Computed values

PBEsol predicts that monoclinic MgZnCd3O5 in Cm has an excess enthalpy over a mechanical mixture of Cm MgZn4O5 and Cm MgCd4O5 of 7.569 meV atom⁻¹.

SevenNet-l3i5 (machine-learned potential) gives monoclinic MgZn3CdO5 in Cm an excess enthalpy over a mechanical mixture of Cm MgZn4O5 and Cm MgCd4O5 of 8.577 meV atom⁻¹.